Compound & Symmetry & Case & Method & Computed band gap [eV] & experimental value \\
\hline
monoclinic Au$_{5}$Si & No. 12 & - & GGA-PBEsol & 0.0 & - \\
MoCoPt2 & Pmm2 & spins parallel & GGA-PBEsol & 0.0 & - \\
monoclinic MgCdTe$_{2}$ & No. 8 & - & r²SCAN0 & 3.2 & - \\
monoclinic CoPd$_{2}$IrGe$_{8}$ & No. 5 & external pressure of 3 GPa & GGA-PBEsol & 0.0 & - \\
monoclinic C$_{3}$H$_{3}$BrN$_{2}$Se$_{3}$ & No. 11 & - & HSE06+D3 & 2.3 & - \\
monoclinic SiMnSe$_{4}$ & No. 12 & (100) plane strained biaxially by +1% & PBEsol+DMFT & 0.0 & - \\
cubic MnCo & No. 221 & under uniaxial strain of +4.5% in the [001] direction & GW (G0W0@PBEsol) & 0.0 & - \\
Ag2HgGeSe2Te2 & C2 & - & HSE & 0.7 & - \\
Hf2ZrSe4Te2 & P-3m1 & +1.5% biaxial strain in the (0001) plane, other dimensions held & SCAN+rVV10 & 0.0 & - \\
PbBi2O6 & P-31m & - & M11 & 5.9 & optical gap = 1.92 eV (PbSb2O6 type, diffuse reflectance) \\
Nb2FeNi9 & P4/mmm & - & HSE & 0.0 & - \\
tetragonal lithium cyanamide & No. 139 & (001) plane strained biaxially by -1% & optB88-vdW & 3.7 & - \\